DFT results

Al12Zr2HfC12 in P3m1 was studied in r²SCAN, where its B_0 equals 181 GPa.

NbAsO4 in Pnma (element: O) was studied in r2SCAN, initial state alone, where its mean O 1s core-electron binding energy (CEBE) neglecting final-state effects equals 527.77 eV and its range of initial-state O 1s binding energies across sites equals 0.39 eV.

Nb3Sc6C8 in P1 was studied in r²SCAN, where its density equals 4.83 g/cm³, its energy relative to competing phases equals 13 meV per atom, its E_coh per atom equals 6.85 eV atom⁻¹ and its D(E_F) equals 0.09 per eV per atom.

Within HSE06+D3, HgHSF in P2_1/m is found to have a calculated band gap of 3.80 eV.